{"formula": "the reaction CH3CH(CH3)OH* → CH3CH(CH2)OH* + H* on Ru(0001) precovered with 1.9 (MeCp) per nm²", "case": "1.59 nm² cell", "xc": "rev-vdW-DF2", "C-H bond length in the transition state (breaking bond) [Å]": 1.53, "imaginary frequency of the transition state (magnitude, rigid slab) [cm⁻¹]": 1032, "transition-state net Bader charge of the adsorbate [e]": -0.21, "ZPE difference between transition state and initial state [eV]": -0.17}
{"formula": "loss of one H atom from adsorbed HCHO to the Mo(110) surface, leaving HCO* and H*, at an iodine precoverage of 6.2 atoms per nm²", "case": "lateral cell area: 1.12 nm²", "xc": "rev-vdW-DF2", "C-H bond length in the transition state (breaking bond) [Å]": 1.53, "imaginary frequency of the transition state (magnitude, rigid slab) [cm⁻¹]": 905, "transition-state net Bader charge of the adsorbate [e]": -1.04, "ZPE difference between transition state and initial state [eV]": -0.15}